α-Al2O3, copper at an interstitial site, net charge +3, spin quantum number 1, approx. S6 local symmetry; HSE06; combined contribution of all aluminum atoms to the net spin magnetisation: -0.01 electrons; combined contribution of all copper atoms to the net spin magnetisation: 1.00 electrons; combined contribution of all oxygen atoms to the net spin magnetisation: 1.01 electrons